DFT results

- mullite-type Bi2Fe4O9: r2SCAN+U E(VB) − E(VB−1) in the spin channel of the valence-band maximum 0.07 eV
- Fe4(PO4)3(OH)3 (space group C2/c, no. 15): r2SCAN+U E(VB) − E(VB−1) in the spin channel of the valence-band maximum 0.04 eV
- Na2BaHgF8 (space group P2/m, no. 10): r2SCAN E(VB) − E(VB−1) in the spin channel of the valence-band maximum 0.12 eV
- 6H-Ba3ErRu2O9: r2SCAN E(VB) − E(VB−1) in the spin channel of the valence-band maximum 0.08 eV